Compound  Case  Method  Remark  Infrared intensity per cell for polarization perpendicular to the surface [km/mol]
HfO₂(-111) (monoclinic, hydroxylated, terminal OH 2.3/nm², bridging OH 2.3/nm²)  band of the Hf-O stretch of OH bonded to Hf and In (mixed with the symmetric In-C stretch of CH3 bonded to In; In-O stretch of OH bonded to Hf and In; one mode per cell) at the reacting site after the step O-H* + InMe3 → O-InMe2* + CH4, 1.3 nm² cell  rev-vdW-DF2  not checked against measurements; the product may have lower forms; less sure, as it couples to atoms that were held  6.8